Compound; Case; Method; Remark; Harmonic freq. (intensity-weighted avg.) [cm⁻¹]
α-cristobalite SiO2(101) with 4.9 single silanols per nm²; "band of the Si-O stretch of OH bonded to Si (mixed with the motion of the slab's own bonds; 2 modes per cell) at the reacting site after the step O-H* + Si(nPr)Cl3 → O-SiCl3* + C3H8, 1.6 nm² cell"; GGA-PBEsol; "such values missed their lab check in r2SCAN+rVV10; the product may have lower forms"; 955